According to RPBE, Ni at the Σ9 (221)[11̄0] symmetric tilt grain boundary in bcc Mo (1.12 solute atoms per nm²) (remark: the same calculation in r2SCAN missed its lab check) has a segregation energy from its most stable site in bulk Mo (negative if bound) (most stable site) of -1.75 eV.
At the DFT (r2SCAN) level, N on Si's site near the interface of pseudomorphic Si0.75Ge0.25 on Si(001) (3.1 Å into the Si0.75Ge0.25 from interface 1, at a site bonded to 4 Si) (remark: one site in one model; shallow levels aren't counted) shows a stable charge with the Fermi level at the VBM of Si0.75Ge0.25 of 0.00 e and a stable charge with the Fermi level at the CBM of Si0.75Ge0.25 of -1 e.
According to PBE0-D3(BJ)/SMD//B3LYP-D4, the ring-opening reaction between aqueous H₂PO₄⁻ and the strained-SiO₂ model compound Si(OH)₂O(SiH₂O)₂ via Si–O scission at Si(OH)₂-O (3 further explicit waters, etchant at 1 mol/L, associative path) (remark: this method missed its lab check) has a Gibbs energy of the reactant complex relative to the separated reactants (25 °C) of 4.4 kJ/mol, a Gibbs energy of the first transition state relative to the separated reactants (Si-O forms, 25 °C) of 37.6 kJ/mol, a Gibbs energy of the intermediate relative to the separated reactants (adduct, 25 °C) of 33.1 kJ/mol, a Gibbs energy of the second transition state relative to the separated reactants (Si-O breaks and H transfer, 25 °C) of 55.3 kJ/mol and a Gibbs energy of the product complex relative to the separated reactants (25 °C) of -9.4 kJ/mol.
At the RPBE//rev-vdW-DF2 level, an adsorbed layer of CH₃ on Al-terminated Ni₂Al₃(101̄1) (1.21 nm² cell) (remark: not checked against measurements; the surface itself rearranges; may be far too high, as forms that rebuild the surface were set aside) shows a mean adsorption energy per adsorbate (negative if bound) (11.6 per nm²) of -1.15 eV.
At the DFT (r2SCAN) level, an O atom (bonded to 2 Ga and 1 Zn; to 1 In, 1 Ga and 1 Zn without the defect; 2.47 Å from the defect) at an O vacancy with one H 3.0 Å away (charge -1; as H on metal; the missing O was bonded to 1 In, 1 Ga and 1 Zn; the metals nearest to the vacant site are Zn at 1.6 Å, In at 2.0 Å, Ga at 2.5 Å, Zn at 3.1 Å and Zn at 3.5 Å) in a-InGaZnO₄ (cooling rate 270 K/ps) (remark: not checked against measurements; a learned potential made the glass; it may ionize in a larger cell; metals trap two of the electrons, and in HSE06 such forms are almost never as stable as charge +1; includes a lasting rearrangement of the glass; without the cell's charged background, about 0.2 eV higher per unit of positive charge; with the core hole its sign may differ) shows an initial-state O 1s binding-energy shift (relative to its element's mean in the defect-free film) of -0.42 eV and an initial-state O 1s binding-energy shift (relative to the same atom without the defect) of 0.12 eV.
At the DFT (r2SCAN) level, an O atom (bonded to 1 Ga and 3 Zn; 3.39 Å from the defect) at an O vacancy (charge +2; the missing O was bonded to 2 In and 1 Zn; nearest metals In at 2.3 Å, In at 2.5 Å, Zn at 2.8 Å, Ga at 2.9 Å and Ga at 3.0 Å) in a-In–Ga–Zn–O with cation ratio In:Ga:Zn = 2:1:3 (remark: not checked against measurements; a learned potential made the glass; without the cell's charged background, about 0.2 eV higher per unit of positive charge; with the core hole its sign may differ) shows an initial-state O 1s binding-energy shift (relative to its element's mean in the defect-free film) of 0.42 eV and an initial-state O 1s binding-energy shift (relative to the same atom without the defect) of -0.14 eV.
According to r2SCAN ΔSCF on r2SCAN+rVV10 geometries, a Hf atom (bonded to 4 Br, and to 2 O of the surface) of intact adsorbed HfBr4 on surface-hydroxylated m-ZrO₂(1̄11) (4.5 OH_br/nm²) (coverage 0.75 per nm²) (remark: its lab check passed, but had no case like this; its calibration, in a metal, may not carry over; a bond of the surface opens; less sure for a transition metal in a compound) has a core-level Hf 4f7/2 binding energy (from the vacuum level of the adsorbate-free surface, calibrated to one measured line) of 21.58 eV.
At the ωB97M-V/SMD//B3LYP-D4 level, the HCl-mediated splitting of the Sc–O bond in the Sc(OH)₂(H₂O)-OSi(OH)₃ cluster model of scandium silicate in aqueous media (3 further explicit waters, etchant at 1 mol/L, its parts already together, an alternative to the lowest path found, a path on which the metal first binds the new group) (remark: this method missed its lab check; the metal has fewer neighbors than in many solids, so may react far more easily than its film; the metal may hold too few waters; ωB97M-V's barriers on metals are below measured ones; forms with a further bridge, which can be much lower, were left out) shows a Gibbs energy barrier at 25 °C (largest rise from the reactants or any minimum reached first) of 64.8 kJ/mol.
According to HSE06 on r2SCAN geometries, an O atom (bonded to 2 In and 2 Zn; 2.71 Å from the defect) at an O vacancy holding two H (charge 0; as two H on metals; the missing O was bonded to 1 In and 3 Zn; nearest metals Zn at 1.9 Å, Zn at 2.0 Å, In at 2.1 Å, Zn at 2.7 Å and Zn at 2.9 Å) in In-Zn-O in the amorphous phase (In:Zn at. ratio 1:2) (remark: such values missed their lab check; a learned potential made the glass) has a quadrupole coupling C_Q of ¹⁷O of -3.09 MHz.
At the rev-vdW-DF2 level, an ordered monolayer of the thiol C6H5F9S (R-SH → RS* + ½ H2, R = 1H,1H,2H,2H-perfluorohexyl) on bare Cu(100) (3.16 molecules per nm², 1 per cell) (remark: not checked against measurements) shows a work function of the uncoated surface of 4.81 eV.
At the r2SCAN ΔSCF level, a Zn atom (neighbours O at 1.93, 1.94 and 1.97 Å; H at 1.63 Å; nearest metal Zn at 3.06 Å; 1.63 Å from the defect) at interstitial H (charge -1; as H on metal; nearest metals Zn at 1.6 Å, In at 1.9 Å, Ga at 3.4 Å, Zn at 3.5 Å and Zn at 3.5 Å) in a-In–Ga–Zn–O with cation ratio In:Ga:Zn = 2:1:2 (remark: not checked against measurements; a learned potential made the glass; usually not the lowest form at this charge; without the cell's charged background, about 0.2 eV higher per unit of positive charge) shows a core-level Zn 2p binding-energy shift (relative to its element's mean in the defect-free film) of 0.27 eV.
According to DFT (r2SCAN), polar orthorhombic (Pca21) Hf₀.₅Zr₀.₅O₂ with Be on 3.12% of the cation sites and compensating vacancies on 1.56% of the O sites (clamped to the polar phase's (111) plane at +2% biaxial strain, in its own lowest orientation, one quasi-random Zr16Hf15BeO63 cell) (remark: not checked against measurements) has a shortest edge of the pseudocubic cell of 5.098 Å, a middle edge of the pseudocubic cell of 5.121 Å and a longest edge of the pseudocubic cell of 5.301 Å.
According to r2SCAN ΔSCF on r2SCAN+rVV10 geometries, a Hf atom (bonded to 10 C and 2 Cl) of intact adsorbed HfCp2Cl2 on bare, unpassivated (100) TiN (coverage 0.86 per nm²) (remark: its lab check passed, but had no case like this; its calibration, in a metal, may not carry over; a charge-transfer final state, so the main line may lie higher; less sure for a transition metal in a compound) has a core-level Hf 4f7/2 binding energy (from the Fermi level, calibrated to one measured line) of 15.73 eV.
At the LAK with a full core hole on r2SCAN geometries level, an O atom (neighbours Ga at 1.85 Å (which has 4 O), Ga at 1.87 Å (4 O), In at 2.13 Å (5 O)) in a-In–Ga–Zn–O with cation ratio In:Ga:Zn = 1:3:2 (defect-free, quenched sample 7, 1 eV broadening, energy scale calibrated to ZnO's measured peak) (remark: such values missed their lab check; a learned potential made the glass) shows a peak energy of the O K-edge absorption (5th of 5 peaks) of 542.7 eV.
According to r2SCAN-D4//ωB97X-D3(BJ), the gas-phase reaction MoCp2 + SiH(OSiH3)3 → MoH(Si(OSiH3)3)Cp2 (second reactant: a molecular model of a hydride; surface modeled: silica) (remark: not checked against measurements; spin-contaminated) has an activation enthalpy at 298 K (from separated reactants, singlet path) of 11.9 kJ/mol.
According to r2SCAN+rVV10, the etch step (*Si)(*SiH)SiI2 + I(g) → (*Si)SiI3 + *SiH• (I• breaking the Si-Si chain bond; once the site has reacted with 1 HI) on Si(110), with one H on each top Si atom (1.25 nm² cell) (remark: not checked against measurements; other bonds change too; without the halogen atom's spin-orbit coupling) has a reaction energy (from the separated reactants to the product) of -1.74 eV.
According to PBEsol on HSE06 geometries, the aluminum–yttrium complex (Al(Zr)–Y(Zr)) in HfZrO₄ (hafnium zirconate) (Pc) (polar orthorhombic phase, Hf and Zr in alternate (001) planes, charge -1, spin 1/2, about C1 symmetry) (remark: this charge is never the stable one) has a net spin on all the Al atoms of -0.01 electrons, a net spin on all the Hf atoms of -0.01 electrons, a net spin on all the O atoms of 1.01 electrons, a net spin on all the Y atoms of 0.00 electrons and a net spin on all the Zr atoms of 0.00 electrons.
According to DFT (r2SCAN), Cu on Ga's site at the Ga core of the Lomer edge dislocation in GaP (F-43m) (Burgers vector 1/2⟨110⟩, line along ⟨110⟩, glide plane (001), core structure: 5/7 ring, one defect per 15.4 Å of line) (remark: not checked against measurements; includes the potential of a charged line, which depends on the cell; the crystal between the cell's cores is strongly sheared) has a transition level above the bulk valence band (+1/-1, at the core) of 0.57 eV and a transition level above the bulk valence band (-1/-2, at the core) of 0.93 eV.
According to HSE06 on r2SCAN geometries, an O atom (bonded to 3 Ga and 1 Zn; 3.48 Å from the defect) at interstitial H (charge -1; as a hydroxyl; nearest metals Ga at 2.5 Å, Ga at 2.6 Å, Zn at 2.6 Å, Zn at 2.9 Å and Zn at 3.4 Å) in Ga-Zn-O in the amorphous phase (Ga:Zn at. ratio 1:1) (remark: such values missed their lab check; a learned potential made the glass; metals trap two of the electrons; includes a lasting rearrangement of the glass; the sign means little, as η is near 1) has a quadrupole coupling C_Q of ¹⁷O of -3.58 MHz.
According to harmonic transition-state theory on RPBE//rev-vdW-DF2, the reaction Ir(EtCp)(chd)* → Ir(cyclo[CH2CHCHCHCHCH])(EtCp)* + H* on Ir(111) precovered with 1.2 (EtCp) per nm² (1.61 nm² cell, chd: 1,3-cyclohexadiene) (remark: any barrier to entering the layer is left out; may be too fast, as any rise to the separated fragments isn't counted) has a log10 of the reaction probability per collision from the gas (300 °C, if the layer doesn't block it) of -15.0.
According to r2SCAN+rVV10, originally bare GaN(101̄0) in which 2.0 N per nm² were replaced by 3 Br apiece (0.99 nm² cell) (remark: from a provisional projection) has a mean ICOHP of the intact back bonds to N before the modification (surface Ga bonded to 1 Br of the added atoms) of -6.27 eV and a mean ICOHP of the intact back bonds to N after the modification (surface Ga bonded to 1 Br of the added atoms) of -5.77 eV.
According to hybrid DFT (HSE06), C on S's site in free-standing monolayer MoS2 (2H) under 2% biaxial compression (remark: not checked against measurements) has a formation energy when neutral (from graphite and α-S) of 4.00 eV.
According to RPBE on r2SCAN+rVV10 geometries, ferroelectric orthorhombic (Pca2_1) Hf₀.₅Zr₀.₅O₂(111) sandwiched between short-circuited Ir(111) electrodes (6 cation planes thick, ordered alloy, fcc Ir strained to fit the film, abrupt single-domain model, polarization counted from cubic fluorite, with 1/2 O removed for each outermost cation at its top interface, polarized toward the top interface) (remark: not checked against measurements) has an out-of-plane electric field in the film (negative if it opposes the polarization) of -0.5 MV/cm.
At the DFT (PBEsol) level, the band of the symmetric Ru-N stretch of N bonded to two C and two Ru (mixed with the motion of the slab's own bonds; skeletal bend at N bonded to two C and two Ru; one mode per cell) at the reacting site after the step Ti(NMe2)4 → Ti(NMe2)3* + NMe2* on Ru(0001), with a quarter layer of O in hcp hollows (2×2) (1.0 nm² cell) (remark: not checked against measurements; the product may have lower forms) shows an infrared intensity (per cell, field normal to the surface) of 0.4 km/mol.
At the rev-vdW-DF2//r2SCAN+rVV10 level, the reaction Ga* + 3 F* + TMEDA(g) → GaF3(TMEDA)(g) (TMEDA = tetramethylethylenediamine) at the added Ga atom (originally bonded to 6 F) on (011̄2) GaF₃ with one additional GaF₃ unit (2.01 nm² cell) (remark: not checked against measurements) shows an overall reaction energy per atom removed of 0.13 eV.
According to DD-r2SCAN, the nitrogen–nitrogen complex (N(O)–N(O)) in cuprite (dicopper oxide) (in its lowest form at each charge) (remark: the spin is unsure; the supercell may bias an open shell's anisotropy; not checked against measurements) has a slope of the formation energy with tensile biaxial strain in the (001) plane (charge +1, Fermi level at the valence band top, minimum over orientations) of -42 meV/%, a slope of the formation energy with tensile biaxial strain in the (001) plane (charge +1, Fermi level at the valence band top, maximum over orientations) of 58 meV/%, a slope of the formation energy with tensile strain under uniaxial stress along [110] (charge +1, Fermi level at the valence band top, minimum over orientations) of -12 meV/% and a slope of the formation energy with tensile strain under uniaxial stress along [110] (charge +1, Fermi level at the valence band top, maximum over orientations) of 16 meV/%.
At the RPBE//rev-vdW-DF2 level, the reaction Ru(tmm)(CO)* → Ru(CO)* + tmm* on Al/Ru-terminated RuAl(110) (tmm: trimethylenemethane) (remark: no saddle, and the path may rise further) shows an energy of the proposed path's top above the adsorbed reactant of 0.76 eV.
According to ωB97M-V//r2SCAN+rVV10, the reaction PH2* → PH* + H* (decomposition of an adsorbed fragment; the group's H moves to a surface As atom that is three or more bonds from its site) at two bonded surface atoms (In-PH2 and As-H) on otherwise clean InAs(110) surface (1.57 nm² cell) (remark: not checked against measurements; the surface rearranged as it relaxed) has a reaction energy of 1.38 eV.
At the DD-PBE0 on HSE06 geometries level, a calcium-for-aluminum substitution (Ca(Al)) in w-aluminium nitride (charge +1, spin 1, about Cs symmetry, nucleus: N with 3 Al at 1.91 to 1.94 Å and 1 Ca at 2.23 Å, with the most spin, mean of 2 alike) shows an isotropic ¹⁴N hyperfine coupling a of 10.9 MHz, an axial ¹⁴N hyperfine coupling b (A∥ = a + 2b) of 17.8 MHz, a quadrupole coupling eQVzz/h of ¹⁴N of 5.22 MHz and a net spin on the atom (in its Voronoi cell) of 0.752 electrons.
According to DFT (PBEsol), perovskite-type BaTiO₃ co-doped on the Ba sublattice with 1 La and 1 Na per 8 formula units (lowest arrangement found, stress-free, space group Cm, pseudocubic axes a ≤ b ≤ c, single domain at 0 K and fixed strain) (remark: the same calculation in r2SCAN+rVV10 missed its lab check; functionals disagree over twofold along one direction; the cell is polar, so this may be a frozen ferroelectric's response) has a mean static permittivity of 99.2, a static permittivity along a of 130, a static permittivity along b of 83.7 and a static permittivity along c of 83.7.
According to DFT (r2SCAN), a Zn atom (bonded to 4 O; 3.60 Å from the defect) at interstitial H (charge -1; as H on metal; nearest metals Zn at 1.7 Å, Zn at 1.7 Å, Ga at 2.9 Å, Zn at 3.2 Å and Zn at 3.2 Å) in Ga-Zn-O in the amorphous phase (Ga:Zn at. ratio 1:5) (remark: such values missed their lab check; a learned potential made the glass; usually not the lowest form at this charge) has a quadrupole coupling C_Q of ⁶⁷Zn of 19.1 MHz and a field-gradient asymmetry η of 0.39.
According to DFT (PBEsol), one adsorbed Ag atom on a (111)-oriented Rh substrate compressed by 1.5% along both in-plane directions has a distance to the nearest Rh atom (at the easiest hop's saddle) of 2.62 Å, a height above the clean surface's outermost atom (at the easiest hop's saddle) of 2.22 Å, a Bader charge (at the easiest hop's saddle) of 0.14 e and a magnitude of its Hirshfeld spin moment (at the easiest hop's saddle) of 0.00 μB.